Relaxed structures from a DFT study of an adlayer of Cp on Al-terminated NiAl(100)

They can include metastable forms and reference structures, such as a clean host or a free molecule. Learned potentials proposed many of the starting structures, and made any amorphous part.

A slab (Al48C15H15Ni36), relaxed in rev-vdW-DF2 with the first 48 atoms held:
114
Lattice="10.3862 0 0 -3.9947 9.5872 0 0 0 27.5" pbc="T T F"
Al 1.997 0.4 6
Al 5.992 1.198 6
Al -0.399 1.997 6
Al 3.595 2.796 6
Al 7.59 3.595 6
Al 1.198 4.394 6
Al 5.193 5.193 6
Al -1.198 5.992 6
Al 2.796 6.791 6
Al 6.791 7.59 6
Al 0.399 8.389 6
Al 4.394 9.188 6
Ni 0 0 7.44
Ni 3.995 0.799 7.44
Ni 7.989 1.598 7.44
Ni 1.598 2.397 7.44
Ni 5.593 3.196 7.44
Ni -0.799 3.995 7.44
Ni 3.196 4.794 7.44
Ni 7.19 5.593 7.44
Ni 0.799 6.392 7.44
Ni 4.794 7.19 7.44
Ni -1.598 7.989 7.44
Ni 2.397 8.788 7.44
Al 1.997 0.4 8.881
Al 5.992 1.198 8.881
Al -0.399 1.997 8.881
Al 3.595 2.796 8.881
Al 7.59 3.595 8.881
Al 1.198 4.394 8.881
Al 5.193 5.193 8.881
Al -1.198 5.992 8.881
Al 2.796 6.791 8.881
Al 6.791 7.59 8.881
Al 0.399 8.389 8.881
Al 4.394 9.188 8.881
Ni 0 0 10.321
Ni 3.995 0.799 10.321
Ni 7.989 1.598 10.321
Ni 1.598 2.397 10.321
Ni 5.593 3.196 10.321
Ni -0.799 3.995 10.321
Ni 3.196 4.794 10.321
Ni 7.19 5.593 10.321
Ni 0.799 6.392 10.321
Ni 4.794 7.19 10.321
Ni -1.598 7.989 10.321
Ni 2.397 8.788 10.321
Al 1.996 0.392 11.738
Al 5.995 1.21 11.722
Al -0.409 1.995 11.725
Al 3.6 2.8 11.749
Al 7.591 3.588 11.746
Al 1.201 4.402 11.74
Al 5.182 5.188 11.723
Al -1.195 5.995 11.748
Al 6.794 7.599 11.738
Al 0.395 8.38 11.738
Al 4.401 9.192 11.742
Al 2.794 6.785 11.75
Ni 1.591 2.395 13.098
Ni 7.175 5.59 13.099
Ni 2.396 8.797 13.098
Ni 0 0 13.223
Ni 3.998 0.798 13.176
Ni 7.987 1.599 13.229
Ni 5.594 3.197 13.225
Ni -0.796 4.005 13.192
Ni 3.194 4.793 13.217
Ni 0.796 6.38 13.22
Ni 4.796 7.192 13.186
Ni -1.588 7.988 13.208
Al 5.984 1.172 14.527
Al -0.374 2.011 14.53
Al 5.202 5.207 14.532
Al 2.017 0.408 14.584
Al 3.59 2.791 14.63
Al 7.601 3.606 14.608
Al 1.21 4.385 14.598
Al -1.212 5.987 14.635
Al 2.796 6.803 14.632
Al 6.81 7.58 14.58
Al 0.411 8.379 14.587
Al 4.39 9.172 14.596
C 1.98 1.191 16.492
C 2.684 2.599 16.453
C 1.508 3.639 16.503
C 7.48 4.424 16.487
C -2.147 5.808 16.453
C 7.104 6.887 16.519
C 2.599 7.726 16.451
C 1.188 8.414 16.501
C 3.631 8.915 16.498
C 6.05 4.783 16.748
C 5.457 0.245 16.809
C 6.805 0.53 16.794
C 0.561 1.486 16.801
C 0.306 2.84 16.814
C 5.876 6.148 16.826
H 5.283 4.058 17.034
H -0.174 0.722 17.073
H 4.686 0.972 17.076
H 7.224 1.503 17.065
H -0.653 3.28 17.093
H 4.927 6.622 17.087
H 2.424 0.47 17.199
H 1.664 4.48 17.199
H -3.09 7.747 17.18
H 0.469 7.945 17.193
H 4.445 8.782 17.231
H 3.333 2.729 17.339
H 7.849 3.743 17.274
H -1.475 5.905 17.325
H 2.724 7.065 17.329

A slab (Al48C15H15Ni36), relaxed in rev-vdW-DF2 with the first 48 atoms held:
114
Lattice="10.3862 0 0 -3.9947 9.5872 0 0 0 27.5" pbc="T T F"
Al 1.997 0.4 6
Al 5.992 1.198 6
Al -0.399 1.997 6
Al 3.595 2.796 6
Al 7.59 3.595 6
Al 1.198 4.394 6
Al 5.193 5.193 6
Al -1.198 5.992 6
Al 2.796 6.791 6
Al 6.791 7.59 6
Al 0.399 8.389 6
Al 4.394 9.188 6
Ni 0 0 7.44
Ni 3.995 0.799 7.44
Ni 7.989 1.598 7.44
Ni 1.598 2.397 7.44
Ni 5.593 3.196 7.44
Ni -0.799 3.995 7.44
Ni 3.196 4.794 7.44
Ni 7.19 5.593 7.44
Ni 0.799 6.392 7.44
Ni 4.794 7.19 7.44
Ni -1.598 7.989 7.44
Ni 2.397 8.788 7.44
Al 1.997 0.4 8.881
Al 5.992 1.198 8.881
Al -0.399 1.997 8.881
Al 3.595 2.796 8.881
Al 7.59 3.595 8.881
Al 1.198 4.394 8.881
Al 5.193 5.193 8.881
Al -1.198 5.992 8.881
Al 2.796 6.791 8.881
Al 6.791 7.59 8.881
Al 0.399 8.389 8.881
Al 4.394 9.188 8.881
Ni 0 0 10.321
Ni 3.995 0.799 10.321
Ni 7.989 1.598 10.321
Ni 1.598 2.397 10.321
Ni 5.593 3.196 10.321
Ni -0.799 3.995 10.321
Ni 3.196 4.794 10.321
Ni 7.19 5.593 10.321
Ni 0.799 6.392 10.321
Ni 4.794 7.19 10.321
Ni -1.598 7.989 10.321
Ni 2.397 8.788 10.321
Al 1.997 0.391 11.738
Al 5.995 1.21 11.722
Al -0.409 1.994 11.726
Al 3.601 2.801 11.749
Al 7.592 3.588 11.746
Al 1.201 4.402 11.741
Al 5.183 5.188 11.723
Al -1.194 5.994 11.748
Al 6.795 7.598 11.739
Al 0.396 8.379 11.739
Al 4.402 9.192 11.742
Al 2.794 6.784 11.75
Ni 1.592 2.394 13.098
Ni 7.176 5.588 13.099
Ni 2.397 8.797 13.097
Ni 3.998 0.798 13.174
Ni 7.987 1.598 13.231
Ni 5.596 3.197 13.225
Ni -0.794 4.004 13.193
Ni 3.194 4.793 13.217
Ni 0.796 6.379 13.221
Ni 4.796 7.191 13.184
Ni -1.587 7.987 13.209
Ni -3.992 9.585 13.223
Al 5.983 1.171 14.527
Al -0.372 2.009 14.53
Al 5.203 5.207 14.53
Al 2.02 0.407 14.583
Al 3.592 2.79 14.629
Al 7.603 3.604 14.608
Al 1.211 4.383 14.601
Al -1.212 5.986 14.637
Al 2.796 6.802 14.633
Al 6.81 7.579 14.582
Al 0.413 8.379 14.589
Al 4.391 9.17 14.594
C 1.99 1.186 16.492
C 2.689 2.596 16.452
C 1.51 3.633 16.504
C 7.487 4.418 16.49
C -2.148 5.806 16.454
C 7.094 6.879 16.516
C 2.602 7.725 16.451
C 1.196 8.426 16.497
C 3.644 8.904 16.502
C 5.481 0.259 16.802
C 6.833 0.523 16.804
C 0.571 1.476 16.805
C 0.31 2.828 16.815
C 6.059 4.765 16.755
C 5.87 6.129 16.821
H 5.296 4.034 17.036
H -0.16 0.709 17.077
H 4.719 0.993 17.072
H 7.264 1.492 17.072
H -0.649 3.265 17.097
H 4.916 6.593 17.082
H 2.439 0.464 17.195
H 1.664 4.472 17.203
H -3.106 7.733 17.188
H 0.479 7.97 17.2
H 4.466 8.76 17.223
H 3.339 2.728 17.338
H 7.864 3.735 17.271
H -1.478 5.909 17.327
H 2.718 7.062 17.329

A slab (Al48C20H20Ni36), relaxed in rev-vdW-DF2 with the first 48 atoms held:
124
Lattice="10.3862 0 0 -3.9947 9.5872 0 0 0 27.5" pbc="T T F"
Al 1.997 0.4 6
Al 5.992 1.198 6
Al -0.399 1.997 6
Al 3.595 2.796 6
Al 7.59 3.595 6
Al 1.198 4.394 6
Al 5.193 5.193 6
Al -1.198 5.992 6
Al 2.796 6.791 6
Al 6.791 7.59 6
Al 0.399 8.389 6
Al 4.394 9.188 6
Ni 0 0 7.44
Ni 3.995 0.799 7.44
Ni 7.989 1.598 7.44
Ni 1.598 2.397 7.44
Ni 5.593 3.196 7.44
Ni -0.799 3.995 7.44
Ni 3.196 4.794 7.44
Ni 7.19 5.593 7.44
Ni 0.799 6.392 7.44
Ni 4.794 7.19 7.44
Ni -1.598 7.989 7.44
Ni 2.397 8.788 7.44
Al 1.997 0.4 8.881
Al 5.992 1.198 8.881
Al -0.399 1.997 8.881
Al 3.595 2.796 8.881
Al 7.59 3.595 8.881
Al 1.198 4.394 8.881
Al 5.193 5.193 8.881
Al -1.198 5.992 8.881
Al 2.796 6.791 8.881
Al 6.791 7.59 8.881
Al 0.399 8.389 8.881
Al 4.394 9.188 8.881
Ni 0 0 10.321
Ni 3.995 0.799 10.321
Ni 7.989 1.598 10.321
Ni 1.598 2.397 10.321
Ni 5.593 3.196 10.321
Ni -0.799 3.995 10.321
Ni 3.196 4.794 10.321
Ni 7.19 5.593 10.321
Ni 0.799 6.392 10.321
Ni 4.794 7.19 10.321
Ni -1.598 7.989 10.321
Ni 2.397 8.788 10.321
Al 1.975 0.419 11.727
Al 6.004 1.183 11.73
Al 3.584 2.806 11.747
Al 7.615 3.582 11.717
Al 5.178 5.196 11.734
Al -1.185 5.989 11.736
Al 2.795 6.793 11.745
Al 6.77 7.598 11.726
Al 0.408 8.379 11.737
Al -0.397 1.993 11.759
Al 1.202 4.388 11.75
Al 4.394 9.191 11.756
Ni 3.982 0.797 13.144
Ni 5.615 3.177 13.077
Ni 7.192 5.588 13.117
Ni -1.617 8.012 13.079
Ni -0.764 4 13.224
Ni 3.187 4.811 13.228
Ni 0.804 6.366 13.216
Ni 4.77 7.192 13.219
Ni 2.404 8.78 13.221
Ni 8.005 1.591 13.262
Ni 1.594 2.42 13.262
Ni 6.362 9.568 13.264
Al 2.005 0.388 14.536
Al 5.962 1.19 14.549
Al 7.563 3.627 14.497
Al 6.814 7.534 14.536
Al -0.382 2.015 14.606
Al 3.62 2.787 14.602
Al 5.21 5.162 14.562
Al -1.218 6.012 14.577
Al 2.768 6.817 14.614
Al 0.374 8.388 14.564
Al 4.362 9.169 14.65
Al 1.233 4.388 14.659
C 4.559 2.947 16.399
C 5.345 4.314 16.43
C -1.395 6.909 16.407
C -0.453 8.171 16.419
C 5.643 1.852 16.508
C -2.838 7.491 16.494
H -1.235 3.389 16.634
C 6.785 3.906 16.645
H 3.778 6.142 16.601
H 5.314 8.157 16.62
H 0.465 5.322 16.731
C 3.339 7.138 16.736
C -1.365 9.326 16.699
C 6.873 2.529 16.807
C 0.811 4.282 16.774
C 4.244 8.309 16.777
C -2.674 8.902 16.815
C -0.202 3.231 16.915
H 2.968 0.73 17.015
H 7.542 4.602 17.018
H 5.428 0.949 17.093
H 7.789 2.002 17.071
H 6.85 6.941 17.143
H -3.495 9.568 17.079
H 0.346 8.112 17.169
H 3.872 2.871 17.251
H 5.028 4.957 17.271
H -1.204 6.275 17.294
C 1.843 3.938 17.72
C 2.388 7.337 17.777
C 3.782 9.127 17.841
C 0.249 2.322 17.877
H 2.73 4.534 17.919
H 1.605 6.634 18.055
H 8.246 0.457 18.187
H -0.292 1.452 18.241
C 1.519 2.744 18.349
C 2.637 8.558 18.415
H 2.128 2.219 19.084
H 2.05 8.988 19.225

A slab (Al48C20H20Ni36), relaxed in rev-vdW-DF2 with the first 48 atoms held:
124
Lattice="10.3862 0 0 -3.9947 9.5872 0 0 0 27.5" pbc="T T F"
Al 1.997 0.4 6
Al 5.992 1.198 6
Al -0.399 1.997 6
Al 3.595 2.796 6
Al 7.59 3.595 6
Al 1.198 4.394 6
Al 5.193 5.193 6
Al -1.198 5.992 6
Al 2.796 6.791 6
Al 6.791 7.59 6
Al 0.399 8.389 6
Al 4.394 9.188 6
Ni 0 0 7.44
Ni 3.995 0.799 7.44
Ni 7.989 1.598 7.44
Ni 1.598 2.397 7.44
Ni 5.593 3.196 7.44
Ni -0.799 3.995 7.44
Ni 3.196 4.794 7.44
Ni 7.19 5.593 7.44
Ni 0.799 6.392 7.44
Ni 4.794 7.19 7.44
Ni -1.598 7.989 7.44
Ni 2.397 8.788 7.44
Al 1.997 0.4 8.881
Al 5.992 1.198 8.881
Al -0.399 1.997 8.881
Al 3.595 2.796 8.881
Al 7.59 3.595 8.881
Al 1.198 4.394 8.881
Al 5.193 5.193 8.881
Al -1.198 5.992 8.881
Al 2.796 6.791 8.881
Al 6.791 7.59 8.881
Al 0.399 8.389 8.881
Al 4.394 9.188 8.881
Ni 0 0 10.321
Ni 3.995 0.799 10.321
Ni 7.989 1.598 10.321
Ni 1.598 2.397 10.321
Ni 5.593 3.196 10.321
Ni -0.799 3.995 10.321
Ni 3.196 4.794 10.321
Ni 7.19 5.593 10.321
Ni 0.799 6.392 10.321
Ni 4.794 7.19 10.321
Ni -1.598 7.989 10.321
Ni 2.397 8.788 10.321
Al 1.989 0.413 11.728
Al 6.013 1.169 11.725
Al -0.402 2.001 11.748
Al 3.583 2.809 11.736
Al 7.604 3.595 11.729
Al 1.197 4.397 11.745
Al 5.179 5.191 11.742
Al -1.183 5.988 11.737
Al 6.767 7.601 11.716
Al 0.418 8.38 11.75
Al 2.794 6.794 11.756
Al 4.387 9.182 11.754
Ni 4.006 0.803 13.139
Ni 5.614 3.166 13.078
Ni -1.609 7.995 13.075
Ni -0.013 0.034 13.236
Ni 8 1.607 13.229
Ni 1.577 2.411 13.212
Ni -0.794 3.998 13.217
Ni 3.169 4.815 13.236
Ni 7.188 5.609 13.15
Ni 0.818 6.394 13.237
Ni 4.759 7.16 13.222
Ni 2.417 8.733 13.306
Al 2.031 0.407 14.534
Al 5.984 1.204 14.521
Al 6.822 7.596 14.491
Al -0.431 2.03 14.64
Al 3.629 2.797 14.552
Al 7.584 3.633 14.557
Al 1.157 4.382 14.611
Al 5.218 5.152 14.586
Al -1.2 6.022 14.576
Al 0.382 8.413 14.609
Al 4.402 9.166 14.573
Al 2.772 6.769 14.716
C 5.394 4.264 16.418
C -0.578 8.29 16.391
C 4.388 3.053 16.456
H 2.089 3.372 16.503
C 6.81 3.615 16.471
C -1.24 6.874 16.455
C -1.755 9.306 16.454
H 5.277 7.203 16.589
H 0.576 1.357 16.668
C 5.245 1.854 16.686
C 6.578 2.195 16.738
C 0.12 2.352 16.745
C 1.029 3.519 16.73
C -2.653 7.138 16.789
C -2.934 8.486 16.79
H 7.365 1.471 16.941
C 3.104 6.761 16.878
C 4.314 7.565 16.917
H 4.858 0.869 16.956
H 3.183 5.671 16.956
H 7.54 4.084 17.144
H -0.765 6.166 17.149
H 7.032 6.357 17.094
H 6.493 8.904 17.088
H 2.406 0.546 17.165
H 3.652 3.143 17.272
H 5.238 4.915 17.296
H 0.073 8.46 17.256
C 4.056 8.737 17.622
C 2.158 7.487 17.701
C -0.781 2.591 17.833
C 0.63 4.364 17.787
H 4.782 9.515 17.849
H 1.167 7.141 17.966
H 1.141 5.273 18.083
C 2.715 8.68 18.111
H 8.828 1.917 18.179
C -0.494 3.817 18.429
H 2.226 9.445 18.712
H -1.038 4.266 19.259

A slab (Al48C20H20Ni36), relaxed in rev-vdW-DF2 with the first 48 atoms held:
124
Lattice="10.3862 0 0 -3.9947 9.5872 0 0 0 27.5" pbc="T T F"
Al 1.997 0.4 6
Al 5.992 1.198 6
Al -0.399 1.997 6
Al 3.595 2.796 6
Al 7.59 3.595 6
Al 1.198 4.394 6
Al 5.193 5.193 6
Al -1.198 5.992 6
Al 2.796 6.791 6
Al 6.791 7.59 6
Al 0.399 8.389 6
Al 4.394 9.188 6
Ni 0 0 7.44
Ni 3.995 0.799 7.44
Ni 7.989 1.598 7.44
Ni 1.598 2.397 7.44
Ni 5.593 3.196 7.44
Ni -0.799 3.995 7.44
Ni 3.196 4.794 7.44
Ni 7.19 5.593 7.44
Ni 0.799 6.392 7.44
Ni 4.794 7.19 7.44
Ni -1.598 7.989 7.44
Ni 2.397 8.788 7.44
Al 1.997 0.4 8.881
Al 5.992 1.198 8.881
Al -0.399 1.997 8.881
Al 3.595 2.796 8.881
Al 7.59 3.595 8.881
Al 1.198 4.394 8.881
Al 5.193 5.193 8.881
Al -1.198 5.992 8.881
Al 2.796 6.791 8.881
Al 6.791 7.59 8.881
Al 0.399 8.389 8.881
Al 4.394 9.188 8.881
Ni 0 0 10.321
Ni 3.995 0.799 10.321
Ni 7.989 1.598 10.321
Ni 1.598 2.397 10.321
Ni 5.593 3.196 10.321
Ni -0.799 3.995 10.321
Ni 3.196 4.794 10.321
Ni 7.19 5.593 10.321
Ni 0.799 6.392 10.321
Ni 4.794 7.19 10.321
Ni -1.598 7.989 10.321
Ni 2.397 8.788 10.321
Al 1.988 0.414 11.729
Al 6.014 1.171 11.725
Al -0.401 2.001 11.749
Al 3.584 2.81 11.736
Al 7.605 3.595 11.729
Al 1.197 4.398 11.745
Al 5.18 5.192 11.741
Al -1.182 5.989 11.737
Al 6.769 7.603 11.716
Al 0.419 8.381 11.749
Al 2.794 6.795 11.755
Al 4.389 9.184 11.755
Ni 4.006 0.806 13.138
Ni 5.616 3.168 13.078
Ni 7.19 5.611 13.149
Ni -1.606 7.998 13.075
Ni -0.014 0.036 13.241
Ni 8.003 1.608 13.233
Ni 1.578 2.412 13.212
Ni -0.792 3.999 13.218
Ni 3.17 4.817 13.235
Ni 0.819 6.396 13.235
Ni 4.761 7.163 13.219
Ni 2.419 8.738 13.303
Al 2.033 0.41 14.536
Al 5.985 1.207 14.521
Al 6.826 7.598 14.489
Al -0.428 2.035 14.645
Al 3.632 2.8 14.552
Al 7.584 3.637 14.556
Al 1.161 4.386 14.609
Al 5.219 5.157 14.584
Al -1.198 6.024 14.576
Al 0.385 8.416 14.607
Al 4.402 9.165 14.578
Al 2.773 6.774 14.712
C 5.394 4.274 16.417
C -0.57 8.292 16.39
C 4.393 3.058 16.456
H 2.096 3.366 16.493
C 6.812 3.63 16.471
C -1.238 6.879 16.453
C -1.742 9.313 16.456
H 5.286 7.233 16.569
H 0.569 1.365 16.688
C 5.255 1.862 16.685
C 6.587 2.211 16.741
C 1.04 3.522 16.727
C 0.12 2.363 16.753
C -2.651 7.149 16.787
C -2.923 8.499 16.796
H 7.378 1.492 16.94
C 3.117 6.789 16.879
C 4.324 7.599 16.896
H 4.873 0.875 16.956
H 3.202 5.7 16.959
H 7.544 4.104 17.139
H 7.03 6.373 17.095
H 6.507 8.921 17.097
H 2.423 0.557 17.162
H -0.766 6.172 17.15
H 3.658 3.145 17.273
H 5.236 4.925 17.295
H 0.083 8.457 17.255
C 4.069 8.775 17.598
C 2.18 7.516 17.711
C -0.777 2.622 17.84
C 0.651 4.382 17.775
H 4.794 9.558 17.812
H 1.194 7.167 17.995
H 1.169 5.291 18.059
C 2.737 8.714 18.105
H 8.826 1.959 18.196
C -0.478 3.851 18.424
H 2.252 9.48 18.708
H -1.016 4.313 19.251

A slab (Al48C25H25Ni36), relaxed in rev-vdW-DF2 with the first 48 atoms held:
134
Lattice="10.3862 0 0 -3.9947 9.5872 0 0 0 27.5" pbc="T T F"
Al 1.997 0.4 6
Al 5.992 1.198 6
Al -0.399 1.997 6
Al 3.595 2.796 6
Al 7.59 3.595 6
Al 1.198 4.394 6
Al 5.193 5.193 6
Al -1.198 5.992 6
Al 2.796 6.791 6
Al 6.791 7.59 6
Al 0.399 8.389 6
Al 4.394 9.188 6
Ni 0 0 7.44
Ni 3.995 0.799 7.44
Ni 7.989 1.598 7.44
Ni 1.598 2.397 7.44
Ni 5.593 3.196 7.44
Ni -0.799 3.995 7.44
Ni 3.196 4.794 7.44
Ni 7.19 5.593 7.44
Ni 0.799 6.392 7.44
Ni 4.794 7.19 7.44
Ni -1.598 7.989 7.44
Ni 2.397 8.788 7.44
Al 1.997 0.4 8.881
Al 5.992 1.198 8.881
Al -0.399 1.997 8.881
Al 3.595 2.796 8.881
Al 7.59 3.595 8.881
Al 1.198 4.394 8.881
Al 5.193 5.193 8.881
Al -1.198 5.992 8.881
Al 2.796 6.791 8.881
Al 6.791 7.59 8.881
Al 0.399 8.389 8.881
Al 4.394 9.188 8.881
Ni 0 0 10.321
Ni 3.995 0.799 10.321
Ni 7.989 1.598 10.321
Ni 1.598 2.397 10.321
Ni 5.593 3.196 10.321
Ni -0.799 3.995 10.321
Ni 3.196 4.794 10.321
Ni 7.19 5.593 10.321
Ni 0.799 6.392 10.321
Ni 4.794 7.19 10.321
Ni -1.598 7.989 10.321
Ni 2.397 8.788 10.321
Al 2.017 0.378 11.742
Al -0.428 1.989 11.746
Al 3.622 2.768 11.728
Al 7.587 3.568 11.74
Al 1.18 4.413 11.719
Al 5.211 5.174 11.719
Al -1.195 6.019 11.741
Al 2.77 6.819 11.728
Al 6.82 7.598 11.746
Al 4.375 9.209 11.742
Al 5.996 1.184 11.773
Al 0.396 8.403 11.773
Ni 1.594 2.389 13.051
Ni -0.818 4.027 13.136
Ni 3.196 4.793 13.051
Ni 7.21 5.559 13.136
Ni 4.797 7.198 13.051
Ni 0 0 13.205
Ni 4.048 0.771 13.297
Ni 7.937 1.579 13.32
Ni 5.636 3.136 13.25
Ni 0.755 6.45 13.251
Ni -1.545 8.008 13.32
Ni 2.343 8.815 13.297
Al 1.981 0.458 14.546
Al 3.577 2.845 14.502
Al 1.251 4.401 14.51
Al 5.14 5.186 14.509
Al 2.815 6.742 14.502
Al 4.411 9.129 14.546
Al -0.367 2.05 14.569
Al 7.614 3.594 14.608
Al -1.223 5.992 14.609
Al 6.758 7.536 14.569
Al 5.97 1.18 14.836
Al 0.422 8.405 14.838
H -0.495 4.601 16.103
H 6.884 4.984 16.104
C 2.847 2.946 16.415
C 1.438 3.595 16.377
C 4.954 5.99 16.377
C 3.545 6.638 16.415
C 0.427 2.398 16.458
H 5.914 2.704 16.53
C 7.736 4.424 16.549
C -1.347 5.16 16.55
H 0.469 6.877 16.526
C 5.963 7.188 16.457
H 8.38 1.637 16.626
H -1.99 7.957 16.628
C 1.277 1.213 16.721
C 2.618 1.533 16.714
C 3.772 8.05 16.715
C 5.112 8.372 16.721
H 3.401 0.81 16.93
C 6.139 1.691 16.917
C 0.251 7.891 16.918
H 2.987 8.771 16.932
H 0.914 0.243 17.054
H 3.589 3.442 17.057
H 2.802 6.14 17.055
H 5.474 9.342 17.054
H -0.36 2.54 17.213
H 1.309 4.282 17.23
H 5.083 5.303 17.229
H 6.751 7.046 17.212
C 7.548 1.514 17.31
C -1.157 8.072 17.313
C 7.395 4.25 17.932
C -1.005 5.33 17.932
C 5.417 1.511 18.199
C 0.974 8.057 18.201
H 6.442 3.866 18.297
H -0.051 5.713 18.297
H 4.354 1.647 18.36
H 2.035 7.913 18.361
C 7.637 1.194 18.637
C -1.245 8.382 18.642
C 8.389 4.789 18.748
H 8.554 0.976 19.185
C 6.312 1.229 19.195
C 0.081 8.336 19.199
H -2.161 8.601 19.192
H 8.389 4.787 19.837
H 6.061 1.048 20.239
H 0.333 8.507 20.245

A slab (Al48C25H25Ni36), relaxed in rev-vdW-DF2 with the first 48 atoms held:
134
Lattice="10.3862 0 0 -3.9947 9.5872 0 0 0 27.5" pbc="T T F"
Al 1.997 0.4 6
Al 5.992 1.198 6
Al -0.399 1.997 6
Al 3.595 2.796 6
Al 7.59 3.595 6
Al 1.198 4.394 6
Al 5.193 5.193 6
Al -1.198 5.992 6
Al 2.796 6.791 6
Al 6.791 7.59 6
Al 0.399 8.389 6
Al 4.394 9.188 6
Ni 0 0 7.44
Ni 3.995 0.799 7.44
Ni 7.989 1.598 7.44
Ni 1.598 2.397 7.44
Ni 5.593 3.196 7.44
Ni -0.799 3.995 7.44
Ni 3.196 4.794 7.44
Ni 7.19 5.593 7.44
Ni 0.799 6.392 7.44
Ni 4.794 7.19 7.44
Ni -1.598 7.989 7.44
Ni 2.397 8.788 7.44
Al 1.997 0.4 8.881
Al 5.992 1.198 8.881
Al -0.399 1.997 8.881
Al 3.595 2.796 8.881
Al 7.59 3.595 8.881
Al 1.198 4.394 8.881
Al 5.193 5.193 8.881
Al -1.198 5.992 8.881
Al 2.796 6.791 8.881
Al 6.791 7.59 8.881
Al 0.399 8.389 8.881
Al 4.394 9.188 8.881
Ni 0 0 10.321
Ni 3.995 0.799 10.321
Ni 7.989 1.598 10.321
Ni 1.598 2.397 10.321
Ni 5.593 3.196 10.321
Ni -0.799 3.995 10.321
Ni 3.196 4.794 10.321
Ni 7.19 5.593 10.321
Ni 0.799 6.392 10.321
Ni 4.794 7.19 10.321
Ni -1.598 7.989 10.321
Ni 2.397 8.788 10.321
Al 5.966 1.206 11.732
Al -0.381 1.958 11.749
Al 7.565 3.592 11.739
Al 1.214 4.373 11.716
Al 5.195 5.186 11.707
Al -1.197 6.018 11.728
Al 2.827 6.785 11.733
Al 0.362 8.416 11.744
Al 1.982 0.4 11.786
Al 3.587 2.782 11.766
Al 6.796 7.615 11.759
Al 4.422 9.195 11.753
Ni -0.789 3.972 13.043
Ni 7.218 5.635 13.134
Ni 0.829 6.403 13.076
Ni 2.392 8.793 13.065
Ni 7.97 1.598 13.182
Ni 3.198 4.752 13.196
Ni 4.835 7.212 13.202
Ni 3.918 0.831 13.3
Ni 1.629 2.369 13.286
Ni 5.534 3.159 13.259
Ni -1.677 8.047 13.315
Ni -3.948 9.529 13.369
Al 5.209 5.201 14.395
Al 5.99 1.156 14.535
Al -0.432 2.018 14.548
Al 1.172 4.43 14.495
Al -1.142 6.001 14.526
Al 0.403 8.354 14.525
Al 7.624 3.645 14.551
Al 2.769 6.799 14.577
Al 4.357 9.165 14.598
Al 3.576 2.828 14.822
Al 6.789 7.481 14.822
Al 1.989 0.446 14.861
C -0.901 5.148 16.342
H 6.071 3.402 16.427
C 8.503 3.931 16.399
H 3.602 4.556 16.392
H 7.039 5.693 16.383
C 2.504 7.682 16.41
C 1.099 8.343 16.446
C 0.506 4.545 16.457
C 3.515 8.876 16.463
C -0.987 2.746 16.602
H 4.446 6.335 16.606
C 5.335 0.178 16.711
C 6.678 0.486 16.703
C 0.338 3.149 16.748
H -1.769 8.633 16.719
H 6.015 9.259 16.656
C 3.845 3.564 16.827
C 6.69 6.659 16.794
C 1.838 0.056 16.947
H 4.563 0.916 16.913
H 7.059 1.46 17.009
H 9.055 1.788 16.983
H 1.151 2.474 17.014
H 1.268 5.1 17.015
H 0.36 7.875 17.115
C 5.276 3.402 17.161
H 7.786 4.027 17.231
H -1.081 5.834 17.175
H 4.297 8.735 17.22
C 0.406 0.052 17.301
C 5.292 6.519 17.261
H 2.638 7.016 17.279
C 7.421 6.917 18.063
C 2.478 0.574 18.176
C 3.195 3.505 18.156
H -1.899 7.096 18.167
H 3.54 0.648 18.367
H 2.145 3.682 18.354
C 5.431 3.197 18.505
C 0.226 0.554 18.558
C 5.211 6.693 18.61
H 6.372 3.011 19.024
H 9.657 0.676 19.072
C 1.517 0.862 19.108
C 4.139 3.298 19.125
C 6.545 6.926 19.108
H 4.303 6.649 19.211
H 1.704 1.255 20.107
H 6.808 7.114 20.149
H 3.943 3.218 20.194
